When non-crystalline Ti0.62Bi0.38Ox is calculated with r2SCAN+rVV10 (remark: a learned potential made the glass; this method failed its lab check; its conductivities tend to be low), the Allen-Feldman thermal conductivity at 300 K is 0.808 W/(m K) and the thermal diffusivity at 300 K is 0.339 mm²/s.
We ran r2SCAN+rVV10 on non-crystalline Te0.36Sb0.27As0.22Sn0.15 (remark: a learned potential made the glass; this method failed its lab check; its conductivities tend to be low) and found that its Allen-Feldman thermal conductivity at 300 K is 0.167 W/(m K) and its thermal diffusivity at 300 K is 0.132 mm²/s.